DFT results

compound	symmetry	system	method	remark	result
sinoite (disilicon dinitride oxide)	-	H–C defect pair (H_i–C_N), charge -1, spin 1/2, about C1 symmetry, nucleus: N with 3 Si at 1.68 to 1.74 Å, 2.27 Å from the atom with the most spin	r2SCAN on HSE06 geometries	this charge is never the stable one; in a test radical the isotropic part was over 25% off the all-electron value	isotropic part of the nitrogen-14 hyperfine tensor 8.71 MHz; ¹⁴N anisotropic hyperfine constant b (A∥ = a + 2b) 1.71 MHz
aluminum nitride	-	As at the Al position (As_Al), charge -1, spin 1/2, about Cs symmetry, nucleus: N with 4 Al at 1.88 to 1.90 Å, 3.33 Å from the atom with the most spin, mean of 2 alike	DFT-HSE06	this charge is never the stable one	isotropic part of the nitrogen-14 hyperfine tensor 5.42 MHz; ¹⁴N anisotropic hyperfine constant b (A∥ = a + 2b) 0.85 MHz; ¹⁴N NQCC 0.13 MHz; η_EFG 0.88; atomic spin population (Voronoi partitioning) 0.023 electrons; spin-up minus spin-down s occupation in the atom's PAW sphere 0.002 electrons
wurtzite GaN	P63mc	Fe on Ga's site next to interstitial H, charge +1, spin 5/2, about C3v symmetry, nucleus: N with 1 H at 1.01 Å and 3 Ga at 1.95 Å, 3.06 Å from the atom with the most spin	DD-PBE0 on HSE06 geometries	-	isotropic part of the nitrogen-14 hyperfine tensor 0.30 MHz; ¹⁴N anisotropic hyperfine constant b (A∥ = a + 2b) 0.46 MHz; ¹⁴N NQCC 1.70 MHz; atomic spin population (Voronoi partitioning) 0.023 electrons
β-silicon nitride	-	Ta interstitial (Ta_i), charge -2, spin 1/2, about C1 symmetry, nucleus: N with 3 Si at 1.73 to 1.74 Å, 3.4 Å from the atom with the most spin	r2SCAN on HSE06 geometries	a lower, rearranged state exists; in a test radical the isotropic part was over 25% off the all-electron value	isotropic part of the nitrogen-14 hyperfine tensor 3.34 MHz; ¹⁴N anisotropic hyperfine constant b (A∥ = a + 2b) 0.71 MHz